First-principles data

formula	case	theory	surface-normal KE of MoO2 at 122.3 fs [eV]	surface-normal KE of MoO2 at 154.09 fs [eV]	surface-normal KE of MoO2 at 190.76 fs [eV]	surface-normal KE of MoO2 at 241.93 fs [eV]	surface-normal KE of MoO2 at 298.08 fs [eV]	surface-normal KE of MoO2 at 354.88 fs [eV]
MoS2 monolayer with S partially exchanged for O (2.9 × 10¹⁴ cm⁻²)	recoil ejection of MoO2 from the surface, Mo at z_top − 1.66 Å (z_top = highest atom), MoO2 kicked as one unit along the outward normal with its shared ligands, bonded to the surface via 4 Mo-S and 4 O-Mo, A = 1.40 nm², T = 0 K, 19.18 eV recoil, single trajectory	r²SCAN molecular dynamics	2.06	1.36	0.90	0.54	0.55	0.42